Simulation summary

A surface Ru atom (bonded to 6 Al and 4 Ru, and to O and Mo of the adsorbate; 0.1 Å below the adsorbate-free surface's top heavy atom) beside reacted MoO2Cl2 (split into Cl2MoO (on Al and Ru) and O (on Al and Ru)) on bare RuAl(110) surface (coverage 1.00 per nm²) was studied in r²SCAN ΔSCF on r²SCAN+rVV10 geometries (remark: its lab check passed, but had no case like this; its calibration, in a metal, may not carry over; other products may be lower), where its core-level Ru 3d5/2 binding energy (from the Fermi level, calibrated to one measured line) equals 279.53 eV.
A surface Ru atom (bonded to H and 9 Ru, and to C of the adsorbate; level with the adsorbate-free surface's top heavy atom; one of 2 alike) beside the adsorbed product of the step ZnEt2 → ZnEt* + Et* on adsorbate-free Ru (0001) facet (coverage 0.99 per nm²) was studied in PBEsol ΔSCF on r²SCAN+rVV10 geometries (remark: its lab check passed, but had no case like this; the product may have lower forms), where its core-level Ru 3d5/2 binding energy (from the Fermi level, calibrated to one measured line) equals 279.81 eV and its core-level Ru 3d5/2 binding-energy shift (relative to the substrate's own line) equals -0.18 eV.
Within r²SCAN ΔSCF on r²SCAN+rVV10 geometries, a Ru atom (bonded to H and 9 C, and to Si of the surface) of intact adsorbed RuCp2 on bare β-Si3N4(0001) (coverage 0.67 per nm²) (remark: its lab check passed, but had no case like this; the surface is metastable, as it has a lower form; partly dissociated, with a bond stretched by over 18%; its calibration, in a metal, may not carry over; less sure, as electrons probably drifted into a level that the hole pulls down; less sure for a transition metal in a compound) is found to have a core-level Ru 3d5/2 binding energy (from the vacuum level of the adsorbate-free surface, calibrated to one measured line) of 287.44 eV.
A Ru atom (in C8H8O2Ru; bonded to 6 C, and to O of the surface) of the adsorbed product of the step Ru(chd)(CO)3 → Ru(chd)(CO)2* + CO (chd = 1,3-cyclohexadiene) on hydroxylated α-Al2O3(0001) surface with 15.3 bridging OH groups per nm² (coverage 0.73 per nm²) was studied in PBEsol ΔSCF on r²SCAN+rVV10 geometries (remark: its lab check passed, but had no case like this; its calibration, in a metal, may not carry over; the product may have lower forms; less sure for a transition metal in a compound), where its core-level Ru 3d5/2 binding energy (from the vacuum level of the adsorbate-free surface, calibrated to one measured line) equals 285.33 eV.
Within HSE06 ΔSCF on r²SCAN+rVV10 geometries, a Ru atom (in O4Ru; bonded to 4 O) of reacted RuO4 (turned into CH3O4Ru (with CH3 from the slab, on Si)) on amorphous SiO2 with 2.1 OSiMe3 and 2.1 OH per nm² (coverage 0.69 per nm²) (remark: its lab check passed, but had no case like this; one small patch, and a learned potential made the glass; the surface is metastable, as it has a lower form; its calibration, in a metal, may not carry over; other products may be lower; less sure, as electrons probably drifted into a level that the hole pulls down; functionals disagree widely; less sure for a transition metal in a compound) is found to have a core-level Ru 3d5/2 binding energy (from the vacuum level of the adsorbate-free surface, calibrated to one measured line) of 291.35 eV.
A Ru atom (bonded to 4 O, and to 2 O of the surface) of intact adsorbed RuO4 on hydroxylated monoclinic HfO2(-111), with 2.3 terminal OH and 2.3 bridging OH per nm² (coverage 0.76 per nm²) was studied in PBEsol ΔSCF on r²SCAN+rVV10 geometries (remark: its lab check passed, but had no case like this; its calibration, in a metal, may not carry over; less sure, as electrons probably drifted into a level that the hole pulls down; functionals disagree widely; less sure for a transition metal in a compound), where its core-level Ru 3d5/2 binding energy (from the vacuum level of the adsorbate-free surface, calibrated to one measured line) equals 291.50 eV.